Calculated properties

Task: estimate the HSE06 result for tetragonal MgCd2ZnS4 (magnesium cadmium zinc sulfide) [P-42m, tetragonal].
Answer: theoretical band gap Eg 2.85 eV

Q: What does HSE06 give for tetragonal Ti3Cr2C2N3 [I4mm, tetragonal]?
A: The theoretical band gap Eg is 0.00 eV.

Q: What does HSE06 give for trigonal Sn7Ge4Si [P3m1, trigonal]?
A: The theoretical band gap Eg is 0.00 eV.

Task: estimate the MN12-SX result for monoclinic C6H3F3 [C2/c, monoclinic].
Answer: theoretical band gap Eg 5.64 eV

Q: What does PBEsol+D3(BJ) give for trigonal CsPbInCl6 (cesium lead indium chloride) [P312, trigonal] ((0001)-plane biaxial strain: +1.5%)?
A: The theoretical band gap Eg is 3.41 eV.

Task: estimate the PBEsol result for rutile MgF2 [P42/mnm] (-3% biaxial strain in the (001) plane, other dimensions held).
Answer: theoretical band gap Eg 7.29 eV
When unstrained MgF2 (P42/mnm) is measured, the optical gap is 11.8 eV (single crystal).

Task: estimate the PBEsol result for beta-Mn-type Mo3Al2C (uniaxial [111] strain of -1.6%).
Answer: theoretical band gap Eg 0.00 eV
In experiments on unstrained Mo3Al2C (β-Mn type, P4332), the band gap is 0 eV (a metal, no gap).

Q: What does CAM-B3LYP give for trigonal CsLaPbF6 (cesium lanthanum lead fluoride) [P31c, trigonal] (P3 atomic arrangement with 100% mixed pairs)?
A: The theoretical band gap Eg is 9.81 eV.